First-principles data

Calculations on Ce₂N₂Se in No. 194 with DFT (r2SCAN) yield a basal-plane hole effective mass of 0.95 m_e and a hole eff. mass (c direction) of 22 m_e.
With DFT (r2SCAN), we obtain for Zr2CrCoIr2Al2 in P-4m2 an Ir 5d orbital occupancy per atom of 8.0, an EF-referenced center of mass of the occupied Ir 5d partial DOS of -3.40 eV, an Al 3p orbital occupancy per atom of 2.5 and an EF-referenced center of mass of the occupied Al 3p partial DOS of -3.50 eV.
With DFT (r2SCAN), we obtain for Ti in No. 63 an interband imaginary permittivity ε″ at 3 eV of 17 and an interband imaginary permittivity ε″ at 5 eV of 6.6.
With r2SCAN+rVV10, we obtain for TiRbICl₄ in No. 12 a Cl 3p-band center vs. VBM (occupied states) of -2.46 eV.
Calculations on tetragonal BaNi2As2 in I4/mmm with DFT (r2SCAN) yield a bulk modulus of 71 GPa.
With DFT (r2SCAN), we obtain for ZrScSb in No. 139 an average Bader volume of Sc of 13.2 Å3, an average Bader volume of Zr of 19.7 Å3 and an average Bader volume of Sb of 36.3 Å3.
Calculations on S in No. 70 with DFT (r2SCAN) yield an electronic band gap at the r2SCAN level without SOC of 1.79 eV. In the lab, S (native sulfur, Fddd) shows a band gap of 2.6 eV (approximate).
With r2SCAN+rVV10, we obtain for In₂PtPd₃Te₆ in No. 164 an unscreened plasma frequency of 3.31 eV, an rms Fermi velocity ⟨v_F²⟩^(1/2) of 5.52 ×10⁵ m/s, a ρλ of 27.2 ×10⁻¹⁶ Ω m², a smallest principal plasma frequency of 3.00 eV, an ωp,max of 3.46 eV and an electrical resistivity times electron mean free path (ρ·λ) for transport along the best axis of 25.8 ×10⁻¹⁶ Ω m².